Compound, Symmetry, Method, Heat of formation [eV/atom]
Tl10SeI8, "P31m, No. 157", DFT (PBE), -0.59